crystal  space group  system  functional  remark  ⟨d(S–Ga)⟩ over 3 Ga neighbors of the defect S [angstrom]
wurtzite gallium(III) nitride  P63mc  (S_N + V_N) complex, q = 0, point group Cs  PBEsol at r2SCAN's lattice  the structure may be metastable in r2SCAN  2.278